First-principles data

Measurements on Ta2O5 (orthorhombic) find a density of 8.02 g/cm³ (theoretical density). Measurements on Ta2O5 (rhombic) find a cohesive energy of 7.1745 eV per atom (0 K).
Task: estimate the r²SCAN result for Ta2O5 (Pnma).
Answer: density 8.67 g/cm³, formation energy with respect to competing phases 6 meV atom⁻¹ and crystal binding energy relative to isolated atoms 7.39 eV per atom

Task: estimate the r2SCAN+rVV10 result for Ba1 Bi6 Sr1 (Fm-3m, No. 225).
Answer: density 9.42 g/cm³, formation energy with respect to competing phases 48 meV atom⁻¹, crystal binding energy relative to isolated atoms 2.94 eV per atom and electronic DOS g(E<sub>F</sub>) 0.50 per eV per atom

Q: What does B3LYP give for Ni16 O32 Po1 Si7 (P-43m, No. 215)?
A: The density is 5.55 g/cm³ and the formation energy with respect to competing phases is 44 meV atom⁻¹.

Task: estimate the r²SCAN result for MoCoZn (F-43m).
Answer: density 8.39 g/cm³, crystal binding energy relative to isolated atoms 3.61 eV per atom and electronic DOS g(E<sub>F</sub>) 0.909 per eV per atom

Task: estimate the r²SCAN result for Ca1 O4 Sr1 (R-3, No. 148).
Answer: density 3.66 g/cm³, formation energy with respect to competing phases 102 meV atom⁻¹ and crystal binding energy relative to isolated atoms 4.55 eV per atom

Q: What does r²SCAN give for Al3 Fe5 (Im-3m, No. 229)?
A: The density is 6.04 g/cm³, the formation energy with respect to competing phases is 101 meV atom⁻¹, the crystal binding energy relative to isolated atoms is 4.40 eV per atom and the electronic DOS g(E<sub>F</sub>) is 0.80 per eV per atom.

Task: estimate the r²SCAN result for La1 O9 V3 (P6<sub>3</sub>/m, No. 176).
Answer: density 3.37 g/cm³, formation energy with respect to competing phases 98 meV atom⁻¹ and crystal binding energy relative to isolated atoms 6.10 eV per atom

Task: estimate the r²SCAN result for Ag2 Ir4 Na1 Sc5 (P4/nmm, No. 129).
Answer: density 9.37 g/cm³, formation energy with respect to competing phases 23 meV atom⁻¹, crystal binding energy relative to isolated atoms 5.42 eV per atom and electronic DOS g(E<sub>F</sub>) 0.28 per eV per atom